rhombohedral COSe (R3m), on the lattice of COS | DSH | calculated E_gap 7.0 eV
tetragonal CrFe2Ni9 (P4/mmm) | HISS | mean density of states in a window of roughly ±0.4 eV centred on E_F 0.184 states/eV per atom | spin polarisation of the electronic states near the Fermi level 41.14 % | maximum atom-resolved spin moment 3.539 Bohr magnetons
orthorhombic MnPtCo3Ni3 (Amm2) | PET-OMat-S (machine-learned potential) | bulk modulus K 170 GPa
pyrite-type lead dioxide | PET-OMat-S (machine-learned potential) | bulk modulus K 129 GPa; vs observed: PbO2 (P42/mnm): bulk modulus = 170 GPa